DFT results

| formula | space group | theory | remark | top zone-centre optical mode [cm-1] |
|---|---|---|---|---|
| Zn4SSe2Te | I-42m | DFT-LDA | without LO-TO splitting | 312 |